Q: What does r²SCAN give for Ca$_{2}$GeSe$_{4}$ (space group #62)?
A: The mass density is 3.82 g/cm3, the E$_{hull}$ (compound itself excluded from the hull) is 9 meV atom⁻¹ and the atomization energy per atom is 4.05 eV per atom.